Computed values

| Crystal | Symmetry | System | Theory | Remark | Result |
|---|---|---|---|---|---|
| W in place of Hf at the 180° domain wall on (010) in polar orthorhombic (Pca21) Hf0.5Zr0.5O2 | - | with the tetragonal pattern reversed and the polar layers in register, which is locally Pbca, cations ordered in planes that alternate along c, charge +2, defect at (0, 0, 0) of the non-polar parent's cell, one defect per 53 Å² of wall, wall moving with oxygen crossing the cation plane | PBEsol on r²SCAN+rVV10 geometries | not checked against measurements; uncorrected for its images' field, which can attract the wall | barrier for the wall to step through the defect (easier direction) 0.901 eV; barrier for the wall to step through the defect (harder direction) 0.918 eV; highest overall climb for the wall to pass the defect (easier direction) 1.006 eV; highest overall climb for the wall to pass the defect (harder direction) 1.007 eV |
| gas-phase reaction CH3CH2OH + Si(NH2)4 → NH3 + Si(NH2)3(OCH2CH3) | - | second reactant: a molecular model of an amino group; surface modeled: silicon nitride | ωB97M-V//ωB97X-D3(BJ) | not checked against measurements | activation enthalpy at 298 K (from separated reactants, singlet path) 63.2 kJ/mol |
| fluorinated bixbyite In2O3(111) with 3.4 F/nm² | - | ligand transfer F* + SiHCl(CH3)2 → H* + SiFCl(CH3)2, which hands H to a top In atom (originally bonded to 3 O and 3 F), A = 1.78 nm² per surface cell | r²SCAN+rVV10 | - | Bader charge of the reacting In atom at the transition state 1.83 e; Bader charge of the reacting F atom at the transition state -0.88 e; Bader charge of the reacting Si atom at the transition state 2.96 e; Bader charge of the reacting H atom at the transition state -0.51 e |
| hafnium | P63/mmc, hexagonal | Co diffusion via vacancies, substituting for Hf, as a complex with a vacant Hf site | r2SCAN | not checked against measurements; a lower path may be missing; may be too low, as another hop didn't converge | migration barrier (within the (001) plane) 0.88 eV; top of the highest hop in which the guest moves (above the lowest guest-vacancy pair) 0.88 eV |
| gaseous Nb(O)H2 | - | name: dihydridooxoniobium | binary-encounter-Bethe (BEB) theory on Hartree-Fock orbitals with an ωB97M-V threshold | not checked against measurements; Hartree-Fock's electronic state may differ from DFT's | total electron-impact ionization cross section at 10 eV 0.148 Å²; total electron-impact ionization cross section at 12 eV 0.365 Å²; total electron-impact ionization cross section at 15 eV 1.31 Å²; total electron-impact ionization cross section at 20 eV 3.06 Å²; total electron-impact ionization cross section at 30 eV 5.14 Å²; total electron-impact ionization cross section at 50 eV 6.63 Å² |
| hydroxylated monoclinic HfO2(-111), with 2.3 terminal OH and 2.3 bridging OH per nm² | - | O atom (in C5MoO5; bonded to C; O-C 1.14 Å; one of 2 alike) of the adsorbed product of the step Mo(CO)6 → Mo(CO)5* + CO, coverage 0.76 per nm² | r²SCAN on r²SCAN+rVV10 geometries | the product may have lower forms | Bader charge of O (ground state) -1.15 e; Bader charge of O (with the core hole, counting its charge) -0.69 e; adsorbate's gain of Bader electrons with the core hole (which overstates the charge transfer) 0.15; range of the initial-state O 1s shifts over the like atoms (highest less lowest) 0.13 eV |
| Si(100) (2×1) reconstructed surface with every dimer atom capped by one H | - | reaction Si-H* + HfCp(NMe2)3 → Si-Hf(C5H5)(NMe2)2* + HNMe2 (HfCp(NMe2)3 = (cyclopentadienyl)tris(dimethylamido)hafnium), A = 1.18 nm², P = 10 Pa | transition-state theory on optB88-vdW//r²SCAN+rVV10 | r2SCAN+rVV10 missed its lab check on sticking probabilities | log10 of the net rate per site in s⁻¹, ignoring competing reactions (150 °C) -0.7; log10 of the net rate per site in s⁻¹, ignoring competing reactions (250 °C) -1.0; log10 of the net rate per site in s⁻¹, ignoring competing reactions (350 °C) -1.2; log10 of the net rate per site in s⁻¹, ignoring competing reactions (450 °C) -1.3 |
| tetragonal (P42/nmc) HfO2 with Ce on 6.25% of the cation sites | - | clamped to the polar phase's (111) plane at +3% biaxial strain, in its own lowest orientation, one quasi-random Hf30Ce2O64 cell | LDA | the same calculation in r2SCAN+rVV10 missed its lab check; the tetragonal cell is distorted, and is tetragonal only on average | mean static permittivity (at fixed strain) 25.4; static permittivity normal to the film (at fixed strain, with its fourfold axis at about 55° to the film's normal) 22.9; lowest principal static permittivity (at fixed strain) 20.1; middle principal static permittivity (at fixed strain) 26.9; highest principal static permittivity (at fixed strain) 29.2 |
| bare (0001) face of ruthenium | - | reaction [CH3S]* + Ru(tmm)(CO)3 → [CH3S]Ru(tmm)(CO)2* + CO (Ru(tmm)(CO)3 = tricarbonyl(trimethylenemethane)ruthenium) at a full inhibitor layer of methanethiol (bound by MeSH → CH3S* + ½ H2; 6.3 per nm²), slab cell with a surface area of 1.57 nm² | rev-vdW-DF2//r²SCAN+rVV10 | not checked against measurements; an unconfirmed saddle | transition-state energy (relative to the separated reactants) 1.72 eV; activation barrier (from the adsorbed state) 2.01 eV |
| CsHg | P-1 | r2SCAN structure, axes a < b < c | r²SCAN with spin–orbit coupling + Boltzmann transport with a constant mean free path | not checked against measurements | transverse orbital magnetoresistance Δρ/ρ (averaged over three axes, with field times mean free path at 100 T nm) 1.9 %; transverse orbital magnetoresistance Δρ/ρ (averaged over three axes, with field times mean free path at 1000 T nm) 58 %; longitudinal orbital magnetoresistance Δρ/ρ (averaged over three axes, with field times mean free path at 100 T nm) 0.95 %; longitudinal orbital magnetoresistance Δρ/ρ (averaged over three axes, with field times mean free path at 1000 T nm) 23 % |
| H-covered Si(001)-2×1, with one P atom just under the site | - | reaction PH3(g) + H* → PH2* + H2(g) (exchange with a surface group; the two bonds swap partners) at a surface Si atom, 2.36 nm² cell | HSE06-D3(BJ)//r²SCAN+rVV10 | not checked against measurements; its electronic state is in doubt | activation barrier (from the adsorbed state) 2.13 eV; transition-state energy (relative to the separated reactants) 1.80 eV; reverse barrier (from the adsorbed products) 2.22 eV; overall barrier (largest rise from any state to a later one, desorption included) 2.13 eV |
| amorphous InGaZnO4 of low density (5.53 g/cm³) | - | O atom (bonded to 1 Ga and 2 Zn; to 1 Ga and 3 Zn without the defect; 1.77 Å from the defect) at interstitial H (charge -1; as a hydroxyl; nearest metals Zn at 2.3 Å, Zn at 2.4 Å, Ga at 3.0 Å, In at 3.0 Å and Zn at 3.0 Å) | LAK on r²SCAN geometries | such values missed their lab check; a learned potential made the glass; metals trap two of the electrons, and in HSE06 such forms are almost never as stable as charge +1; includes a lasting rearrangement of the glass; the sign means little, as η is near 1 | quadrupole coupling C_Q of ¹⁷O -3.80 MHz |
| HZO | Pc, monoclinic | Ge-on-Hf substitution, polar orthorhombic phase, Hf and Zr in alternate (001) planes, charge -1, spin 1/2, about C1 symmetry, nucleus: O with 1 Ge at 1.85 Å and 2 Zr at 2.06 to 2.21 Å, 1.85 Å from the atom with the most spin | HSE06 | this charge is never the stable one | net p spin on the atom (in its PAW sphere) 0.035 electrons |
| H-terminated 4H-SiC(0001) (one H per surface Si atom) | - | reaction Si-H* + MoOCl4 → Si-Cl* + MoHOCl3, A = 0.98 nm², P = 10 Pa | transition-state theory on r²SCAN+rVV10 | this method missed its lab check on sticking probabilities; an electron probably moves on adsorption; on the hexagonally stacked one of this polytype's two terraces; with estimated vibrations | log10 of the net rate per site in s⁻¹, ignoring competing reactions (150 °C) -18.5; log10 of the net rate per site in s⁻¹, ignoring competing reactions (250 °C) -15.1; log10 of the net rate per site in s⁻¹, ignoring competing reactions (350 °C) -12.7; log10 of the net rate per site in s⁻¹, ignoring competing reactions (450 °C) -11.0 |
| P42/nmc-phase Hf0.5Zr0.5O2 whose cation sites are 3.12% Ca and whose O sites are 1.56% vacant, the vacancies compensating the dopant | - | 0% biaxial strain relative to the polar phase's (111) plane, lowest-energy orientation for this phase, one Zr16Hf15CaO63 SQS cell | r²SCAN+rVV10 | not checked against measurements | mean optical permittivity 4.88 |
| bare (110) face of tungsten | - | H2 adsorbed on a full inhibitor layer of butanethiol (bound by BuSH → C4H9* + S* + ½ H2; 2.7 per nm²), A = 1.48 nm², P = 10 Pa | transition-state theory on optB88-vdW//r²SCAN+rVV10 | r2SCAN+rVV10 missed its lab check on layers' densities and losses | log10 of the equilibrium fractional coverage by the intact molecule, ignoring reactions (250 °C) -6.7 |
| bare Pt(111) | - | reaction Ru(tmm)(CO)3 → C7H5O3Ru* + H* (by C-H scission; Ru(tmm)(CO)3 = tricarbonyl(trimethylenemethane)ruthenium) at a full inhibitor layer of aniline (bound by aniline → aniline*; 1.8 per nm²), 1.67 nm² cell, gas at 10 Pa | transition-state theory on r²SCAN+rVV10 | not checked against measurements; from a constrained structure, not a true saddle; the inhibitors move aside, over an unknown barrier; the top may be a constrained point on the way into the layer; with estimated vibrations | log10 of the prefactor of the reaction from the adsorbed state in s⁻¹ (250 °C) 12.1; log10 of the rate constant of the reaction from the adsorbed state in s⁻¹ (250 °C) 6.1 |
| CoCl2 (10-14) surface | - | reaction Co* + 2 Cl* + Hacac(g) → Co vacancy + CoCl(acac)(g) + HCl(g) at a top Co atom (originally bonded to 5 Cl), A = 1.49 nm² per surface cell | rev-vdW-DF2//r²SCAN+rVV10 | r2SCAN+rVV10 missed its lab check on which materials etch | overall reaction energy per atom removed 1.81 eV |
| β-Si3N4(0001) (NH2: 6.0 nm⁻², NH: 6.0 nm⁻²) | - | band of the antisymmetric N-H stretch of weakly hydrogen-bonded NH2 bonded to Si (one mode per cell) at the reacting site after the step N-H* + SiMe2(NMe2)2 → N-SiMe(NMe2)2* + CH4, A_cell = 1.5 nm² | rev-vdW-DF2 | not checked against measurements; the product may have lower forms | infrared intensity (per cell, field normal to the surface) 19 km/mol |
| bare (111) face of copper | - | MoCl5 adsorbed on a full inhibitor layer of ethanol (bound by EtOH → C2H5O* + ½ H2; 4.7 per nm²), less one molecule per cell,, slab cell with a surface area of 1.48 nm² | rev-vdW-DF2//r²SCAN+rVV10 | not checked against measurements; the inhibitors move aside, over an unknown barrier | molecular adsorption energy (negative if bound) -2.66 eV |
| Ni2Si | Pnma | - | optB88-vdW//rev-vdW-DF2 | not checked against measurements | harmonic free energy of formation at 200 °C -0.474 eV/atom; harmonic free energy of formation at 300 °C -0.476 eV/atom; harmonic free energy of formation at 400 °C -0.477 eV/atom |
| N dopant at the O site of amorphous In-Zn-O with cation ratio In:Zn = 1:3 | - | EF = EC, relative to ½N2 and ½O2, O site with Zn neighbors at 1.96, 1.96, 2.00 and 2.05 Å in the pristine host | HSE06 | a learned potential made the glass; not checked against measurements, and a related check on crystals missed; one site in one model | formation energy (charge +1) 5.84 eV; formation energy (charge -1) 3.93 eV |
| wurtzite gallium nitride | - | H interstitial, charge -1, atom: Ga with 1 H at 1.82 Å and 4 N at 1.97 to 2.03 Å, 1.8 Å from the defect | PBEsol ΔSCF on r²SCAN geometries | such values missed their lab check, which had only other elements | core-level Ga 2p binding-energy shift (relative to the perfect crystal) -0.72 eV |
| free-standing (100) slab of nonpolar orthorhombic (Pbcn) ZrO2 with 8 cation layers | - | indexed with a = 5.0 Å, b = 5.6 Å, c = 5.2 Å, no adsorbates | LDA on r²SCAN+rVV10 geometries | not checked against measurements; the Pbcn crystal isn't quite a minimum; it may have no barrier to the lower form; only metastable | surface energy (mean of both faces) 1.96 J/m2; energy relative to the bulk monoclinic (P21/c) phase 643.3 meV per cation; magnitude of the difference between its faces' vacuum levels 0.00 eV |
| reaction Mo(C6H6)2* + O* → Mo(C6H6)* + cyclo[CH(O)CHCHCHCHCH]* on Mo(110) | - | - | harmonic transition-state theory on r²SCAN+rVV10//rev-vdW-DF2 | the same calculation in rev-vdW-DF2 missed its lab check on barriers; the path may rise further; only an estimate, as no saddle converged | log10 of the forward rate constant in s⁻¹ (200 °C, per site at unit coverages) -0.8; log10 of the forward rate constant in s⁻¹ (300 °C, per site at unit coverages) 1.4; log10 of the forward rate constant in s⁻¹ (400 °C, per site at unit coverages) 2.9; log10 of the backward rate constant in s⁻¹ (300 °C, per site at unit coverages) -12.3 |
| α-cristobalite SiO2(101) with 4.9 single silanols per nm² | - | reaction O-SiMe3* + InMe3 → O-InMe2* + SiMe4 (inhibitor's displacement; following O-H* + SiMe3(NMe2) → O-SiMe3* + HNMe2; the grafted Si is bonded to one O of the surface), 1.63 nm² cell | ωB97M-V//r²SCAN+rVV10 | not checked against measurements | adsorption energy before reaction (negative if bound) -0.94 eV; reaction energy (from the separated reactants to the separated products) -0.21 eV; reaction energy (from the separated reactants to the adsorbed products, before desorption) -0.73 eV; desorption energy of the gaseous product 0.52 eV |
| hydrogenated amorphous carbon (a-C:H) with 36% H (modelled as C96H54) | - | one Xe atom, at one cell's bottleneck, in a ring of 24 C atoms, centred 1.79 Å from the nearest atom of the undisturbed glass, closest contact Xe to H 2.27 Å | r²SCAN+rVV10 | not checked against measurements; the glass is a bond-switching model | barrier to permeation (highest point of the easiest path through the glass, relative to the free gas) 3.36 eV; barrier to diffusion (highest point of the easiest path through the glass, relative to the lowest site) 3.58 eV; zero-point correction to the barrier to permeation 0.02 eV |
| α-gallium oxide | - | F interstitial | DD-RSH-CAM | a lower state may be missing; a further charge may be stable; this method missed its lab check | highest stable charge 3 e; lowest stable charge -1 e |
| CrB-type niobium monoboride | - | r²SCAN geometry, c < a < b setting | PBEsol + Boltzmann transport with a constant mean free path | the same calculation in r2SCAN missed its lab check | ordinary weak-field Hall coefficient at 295 K (negative if electron-like) (field along a) -5.10 ×10⁻¹⁰ m³/C; ordinary weak-field Hall coefficient at 295 K (negative if electron-like) (field along b) -3.78 ×10⁻¹⁰ m³/C; ordinary weak-field Hall coefficient at 295 K (negative if electron-like) (field along c) -8.05 ×10⁻¹⁰ m³/C; ordinary weak-field Hall coefficient at 295 K (negative if electron-like) (averaged over directions) -5.64 ×10⁻¹⁰ m³/C |
| ZrCu2P2 | P-3m1, trigonal | DFT-r2SCAN optimised crystal structure | r2SCAN | - | mean Fermi velocity 6.40 ×10⁵ m/s |
| nickel monoaluminide | Pm-3m, cubic | - | PBEsol | not checked against measurements | Schottky defect formation energy per formula unit (defects far apart) 2.52 eV; antisite pair formation energy (defects far apart) 2.79 eV; Ni Frenkel pair formation energy (defects far apart) 4.55 eV; Al Frenkel pair formation energy (defects far apart) 7.52 eV |
| Re | P63/mmc | I2 stacking fault on (0001) | LDA on r²SCAN geometries | not checked against measurements | fault energy 233 mJ/m² |